{"compound": "H interstitial in an amorphous In-Mg mixed oxide (In:Mg = 5:1 by moles of metal)", "system": "145-atom sample no. 3", "method": "HSE06 (relaxed in HSE06) + transition-state theory with r2SCAN prefactors", "remark": "a learned potential made the glass; the activation energy is too high, to judge by measurements on In-Ga-Zn oxides", "log10 of the defect diffusivity in cm²/s, charge +1, 100 °C": -18.4, "log10 of the defect diffusivity in cm²/s, charge +1, 200 °C": -14.8, "log10 of the defect diffusivity in cm²/s, charge +1, 300 °C": -12.4, "log10 of the defect diffusivity in cm²/s, charge +1, 400 °C": -10.7}
{"compound": "V_O in amorphous In-Ga-Zn-O (In:Ga:Zn = 3:1:1 at. ratio)", "system": "mean over samples", "method": "HISS + transition-state theory with r2SCAN prefactors", "remark": "a learned potential made the glass; not checked against measurements", "log10 of the defect diffusivity in cm²/s, charge +2, 100 °C": -21.9, "log10 of the defect diffusivity in cm²/s, charge +2, 200 °C": -17.4}
{"compound": "amorphous SnO2 containing an H_i defect", "system": "mean over samples", "method": "r2SCAN + transition-state theory", "remark": "a learned potential made the glass; the activation energy is too high, to judge by measurements on In-Ga-Zn oxides", "log10 of the defect diffusivity in cm²/s, charge +1, 100 °C": -18.1, "log10 of the defect diffusivity in cm²/s, charge +1, 200 °C": -14.6, "log10 of the defect diffusivity in cm²/s, charge +1, 300 °C": -12.4, "log10 of the defect diffusivity in cm²/s, charge +1, 400 °C": -10.8}
{"compound": "oxygen vacancy in amorphous In–Ga–O (In:Ga = 1:1)", "system": "180-atom sample no. 1", "method": "HISS + transition-state theory with r2SCAN prefactors", "remark": "a learned potential made the glass; not checked against measurements", "log10 of the defect diffusivity in cm²/s, charge +2, 100 °C": -24.7, "log10 of the defect diffusivity in cm²/s, charge +2, 200 °C": -20.1}
{"compound": "interstitial H in amorphous In-Ga-Zn oxide (In:Ga:Zn = 1:3:6)", "system": "154-atom sample no. 7", "method": "r2SCAN + transition-state theory", "remark": "a learned potential made the glass; the activation energy is too high, to judge by measurements", "log10 of the defect diffusivity in cm²/s, charge +1, 100 °C": -15.5, "log10 of the defect diffusivity in cm²/s, charge +1, 200 °C": -12.5, "log10 of the defect diffusivity in cm²/s, charge +1, 300 °C": -10.5, "log10 of the defect diffusivity in cm²/s, charge +1, 400 °C": -9.2}
{"compound": "an O vacancy in amorphous InGaZnO4 of low density (4.75 g/cm³)", "system": "mean over samples", "method": "r2SCAN + transition-state theory", "remark": "a learned potential made the glass; not checked against measurements", "log10 of the defect diffusion coefficient in cm²/s at 100 °C, with the Fermi level at the CBM and trapping at charge 0": -21.9}
{"compound": "H interstitial in an amorphous In-Ti mixed oxide (In:Ti = 5:1 by moles of metal)", "system": "155-atom sample no. 2", "method": "DD-PBE0 + transition-state theory with r2SCAN prefactors", "remark": "a learned potential made the glass; the activation energy is too high, to judge by measurements on In-Ga-Zn oxides", "log10 of the defect diffusivity in cm²/s, charge +1, 100 °C": -20.5, "log10 of the defect diffusivity in cm²/s, charge +1, 200 °C": -16.3, "log10 of the defect diffusivity in cm²/s, charge +1, 300 °C": -13.5, "log10 of the defect diffusivity in cm²/s, charge +1, 400 °C": -11.5}
{"compound": "interstitial H in amorphous In-Ga-Zn-O with an In:Ga:Zn atomic ratio of 1:2:1", "system": "171-atom sample no. 6", "method": "HISS + transition-state theory with r2SCAN prefactors", "remark": "a learned potential made the glass; the activation energy is too high, to judge by measurements", "log10 of the defect diffusivity in cm²/s, charge +1, 100 °C": -15.7, "log10 of the defect diffusivity in cm²/s, charge +1, 200 °C": -12.9, "log10 of the defect diffusivity in cm²/s, charge +1, 300 °C": -11.1, "log10 of the defect diffusivity in cm²/s, charge +1, 400 °C": -9.8}
{"compound": "H interstitial in an amorphous In-Sn mixed oxide (In:Sn = 5:1 by moles of metal)", "system": "155-atom sample no. 6", "method": "HSE06 (relaxed in HSE06) + transition-state theory with r2SCAN prefactors", "remark": "a learned potential made the glass; the activation energy is too high, to judge by measurements on In-Ga-Zn oxides", "log10 of the defect diffusivity in cm²/s, charge +1, 100 °C": -16.9, "log10 of the defect diffusivity in cm²/s, charge +1, 200 °C": -13.6, "log10 of the defect diffusivity in cm²/s, charge +1, 300 °C": -11.4, "log10 of the defect diffusivity in cm²/s, charge +1, 400 °C": -9.9}
{"compound": "interstitial H in amorphous Sn-Zn oxide (Sn:Zn = 1:2)", "system": "154-atom sample no. 3", "method": "HSE06 + transition-state theory with r2SCAN prefactors", "remark": "a learned potential made the glass; the activation energy is too high, to judge by measurements on In-Ga-Zn oxides", "log10 of the defect diffusivity in cm²/s, charge +1, 100 °C": -17.3, "log10 of the defect diffusivity in cm²/s, charge +1, 200 °C": -13.9, "log10 of the defect diffusivity in cm²/s, charge +1, 300 °C": -11.7, "log10 of the defect diffusivity in cm²/s, charge +1, 400 °C": -10.2}
{"compound": "H interstitial in an amorphous In-Sn mixed oxide (In:Sn = 9:1 by moles of metal)", "system": "153-atom sample no. 4", "method": "DD-PBE0 + transition-state theory with r2SCAN prefactors", "remark": "a learned potential made the glass; the activation energy is too high, to judge by measurements on In-Ga-Zn oxides", "log10 of the defect diffusivity in cm²/s, charge +1, 100 °C": -15.7, "log10 of the defect diffusivity in cm²/s, charge +1, 200 °C": -13.0, "log10 of the defect diffusivity in cm²/s, charge +1, 300 °C": -11.2, "log10 of the defect diffusivity in cm²/s, charge +1, 400 °C": -10.0}
{"compound": "interstitial H in amorphous Ga-Zn oxide (Ga:Zn = 1:2)", "system": "156-atom sample no. 3", "method": "HSE06 + transition-state theory with r2SCAN prefactors", "remark": "a learned potential made the glass; the activation energy is too high, to judge by measurements", "log10 of the defect diffusivity in cm²/s, charge +1, 100 °C": -18.3}
{"compound": "H interstitial in an amorphous Sn-Zn mixed oxide (Sn:Zn = 1:1 by moles of metal)", "system": "155-atom sample no. 2", "method": "HISS + transition-state theory with r2SCAN prefactors", "remark": "a learned potential made the glass; the activation energy is too high, to judge by measurements on In-Ga-Zn oxides", "log10 of the defect diffusivity in cm²/s, charge +1, 100 °C": -17.8, "log10 of the defect diffusivity in cm²/s, charge +1, 200 °C": -14.4, "log10 of the defect diffusivity in cm²/s, charge +1, 300 °C": -12.2, "log10 of the defect diffusivity in cm²/s, charge +1, 400 °C": -10.7}
{"compound": "interstitial H in amorphous In-Si-Zn-O with an In:Si:Zn atomic ratio of 3:1:2", "system": "145-atom sample no. 5", "method": "HISS + transition-state theory with r2SCAN prefactors", "remark": "a learned potential made the glass; the activation energy is too high, to judge by measurements on In-Ga-Zn oxides", "log10 of the defect diffusivity in cm²/s, charge +1, 100 °C": -17.7, "log10 of the defect diffusivity in cm²/s, charge +1, 200 °C": -14.2, "log10 of the defect diffusivity in cm²/s, charge +1, 300 °C": -11.9, "log10 of the defect diffusivity in cm²/s, charge +1, 400 °C": -10.3}
{"compound": "H interstitial in an amorphous Ga-Zn mixed oxide (Ga:Zn = 1:5 by moles of metal)", "system": "150-atom sample no. 2", "method": "HISS + transition-state theory with r2SCAN prefactors", "remark": "a learned potential made the glass; the activation energy is too high, to judge by measurements", "log10 of the defect diffusivity in cm²/s, charge +1, 100 °C": -23.2, "log10 of the defect diffusivity in cm²/s, charge +1, 200 °C": -18.4, "log10 of the defect diffusivity in cm²/s, charge +1, 300 °C": -15.2, "log10 of the defect diffusivity in cm²/s, charge +1, 400 °C": -13.0}